Simulation summary

Formula & Symmetry & Case & Theory & Change in total magnetization of the cell upon insertion of one He atom [μB] \\
\hline
Y5Ni10Al2 & Cm & interstitial He & r2SCAN & 0.00 \\
GaNi2Si3 & C222_1 & He interstitial & r2SCAN & 0.00 \\
Al8Pd7 & Pm-3m & He interstitial & r2SCAN & 0.00 \\
Hf7Sc2N10 & P-1 & He interstitial & r2SCAN & 0.00 \\
GaRh3Sb & P3m1 & He interstitial & r2SCAN & 0.00 \\
Sn5Pt5Nb4 & I-4 & He interstitial & r2SCAN & 0.00 \\
Mg2Hf4N & P-3m1 & interstitial He & r2SCAN & 0.00 \\
ordered Rb0.5K0.5AlTaO3F3 & Imm2 & He interstitial & r2SCAN & 0.00 \\
GaRh3Te & P4/nmm & He interstitial & r2SCAN & 0.00 \\
C14 Laves phase Ru2Zr & - & He interstitial & r2SCAN & 0.00 \\
WAlNa2O5F & Imma & He interstitial & r2SCAN & 0.00 \\
pyrochlore Hf2La2O7 & Fd-3m & He interstitial & r2SCAN & 0.00 \\
Ir2Rh5Ta4Hf2Sb7 & C2 & He interstitial & MS2 & 0.00 \\
Hf12BaP15 & P-62m & He interstitial & r2SCAN & 0.00 \\